Calculated properties

r²SCAN+rVV10 predicts that a top In atom (originally bonded to 5 O) carrying 1 hfac (the surface has 1 H on its O atoms) on clean bixbyite In<sub>2</sub>O<sub>3</sub>(111) (1.78 nm² cell) (remark: a state may be metastable) has a Bader partial charge on the indium atom of 1.97 e, a summed ligand Bader charge of -0.85 e, an outward displacement of the In atom of 0.05 Å, a d<sub>min</sub>(In–surface) of 2.11 Å and a number of surface bonds retained by the In atom of 5.
r²SCAN+rVV10 predicts that a neutral In atom on Ga's site in H-covered GaN(0001)-(2×2) surface with N adatoms (1.05 nm² cell) has a Bader charge of the In atom (in the top atomic layer (a covered site)) of 1.41 e, a Bader charge of the In atom (in the top atomic layer (a site that bears an adatom)) of 1.56 e, a Bader charge of the In atom (in the third atomic layer) of 1.55 e and a Bader charge of the In atom (in the fifth atomic layer) of 1.58 e.
r²SCAN gives an In-on-Pb substitution (In<sub>Pb</sub>) in lead zirconate titanate 50/50 (Pb<sub>2</sub>ZrTiO<sub>6</sub>) in R3m (on the 3a site with 9 O neighbours at a mean 2.77 Å) a Q<sub>Bader</sub>(In), q = +1 of 1.94 e and a Q<sub>Bader</sub>(In), q = -1 of 0.82 e.
r²SCAN predicts that an In-on-Si substitution (In<sub>Si</sub>) in beta-trisilicon tetranitride has a Q<sub>Bader</sub>(In), q = -1 of 1.72 e and a Q<sub>Bader</sub>(In), q = -3 of 0.65 e.
r²SCAN+rVV10 gives a top In atom (originally bonded to 6 F) carrying 2 NMe2 (the surface has 2 F fewer) on (01-12) surface of InF<sub>3</sub> (1.17 nm² cell) a Bader partial charge on the indium atom of 2.02 e, a summed ligand Bader charge of -0.84 e, an outward displacement of the In atom of 0.23 Å, a d<sub>min</sub>(In–surface) of 2.10 Å and a number of surface bonds retained by the In atom of 4.
r²SCAN+rVV10 gives In on W's site in 2H-WS2 in P63/mmc (remark: this charge state isn't settled) a Q<sub>Bader</sub>(In), q = -1 of 1.38 e.
r²SCAN gives an In-on-Ba substitution (In<sub>Ba</sub>) in rhombohedral barium metatitanate in R3m a Q<sub>Bader</sub>(In), q = +1 of 1.91 e, a Q<sub>Bader</sub>(In), q = 0 of 1.40 e and a Q<sub>Bader</sub>(In), q = -1 of 0.84 e.
r²SCAN+rVV10 gives In on Mo's site in 2H-MoSe2 in P63/mmc a Q<sub>Bader</sub>(In), q = +1 of 1.14 e and a Q<sub>Bader</sub>(In), q = -2 of 1.19 e.
r²SCAN gives an In-on-Ce substitution (In<sub>Ce</sub>) in cubic ceric oxide (remark: this charge state isn't settled) a Q<sub>Bader</sub>(In), q = +3 of 2.03 e.
r²SCAN+rVV10 predicts that In on Mo's site in 3R-MoS2 in R3m (remark: this charge state isn't settled) has a Q<sub>Bader</sub>(In), q = 0 of 1.36 e and a Q<sub>Bader</sub>(In), q = -1 of 1.36 e.
r²SCAN gives an In-on-Si substitution (In<sub>Si</sub>) in 4H-carborundum (on the 2b site with 4 C neighbours at a mean 1.89 Å) a Q<sub>Bader</sub>(In), q = -1 of 1.24 e.
r²SCAN gives an In-on-Zn substitution (In<sub>Zn</sub>) in ordered inverse spinel dizinc stannate in P4<sub>1</sub>22 (on the 4a site with 6 O neighbours at a mean 2.13 Å) a Q<sub>Bader</sub>(In), q = +1 of 1.94 e.
r²SCAN gives an In-on-Zr substitution (In<sub>Zr</sub>) in tetragonal zirconium(IV) oxide (remark: this charge state isn't settled) a Q<sub>Bader</sub>(In), q = +1 of 2.02 e and a Q<sub>Bader</sub>(In), q = -3 of 1.05 e.
r²SCAN gives an In-on-Ta substitution (In<sub>Ta</sub>) in ferroelectric lithium metatantalate a Q<sub>Bader</sub>(In), q = +2 of 2.00 e and a Q<sub>Bader</sub>(In), q = -2 of 2.03 e.
r²SCAN predicts that an In-on-Hf substitution (In<sub>Hf</sub>) in t-hafnium(IV) oxide has a Q<sub>Bader</sub>(In), q = -1 of 2.02 e and a Q<sub>Bader</sub>(In), q = -3 of 0.89 e.
r²SCAN predicts that an In-on-Sr substitution (In<sub>Sr</sub>) in cubic perovskite strontium titanium trioxide has a Q<sub>Bader</sub>(In), q = +1 of 1.95 e and a Q<sub>Bader</sub>(In), q = -1 of 0.83 e.